YNb<sub>2</sub>O<sub>5</sub>N (space group P1) / r²SCAN / 4d orbital population per Y atom (occupied states) 1.1 / centre of gravity of the occupied Y 4d states with respect to the top of the valence band -3.54 eV / 4d orbital population per Nb atom (occupied states) 2.6 / centre of gravity of the occupied Nb 4d states with respect to the top of the valence band -4.13 eV / 2p orbital population per O atom (occupied states) 4.9 / centre of gravity of the occupied O 2p states with respect to the top of the valence band -3.24 eV
Rh<sub>2</sub>GeAs (space group P2<sub>1</sub>/m) / r²SCAN / 4d orbital population per Rh atom (occupied states) 8.3 / centroid of the occupied Rh 4d PDOS (E<sub>F</sub> = 0) -3.06 eV / 4s orbital population per Ge atom (occupied states) 1.4 / centroid of the occupied Ge 4s PDOS (E<sub>F</sub> = 0) -9.26 eV / 4p orbital population per Ge atom (occupied states) 2.6 / centroid of the occupied Ge 4p PDOS (E<sub>F</sub> = 0) -3.91 eV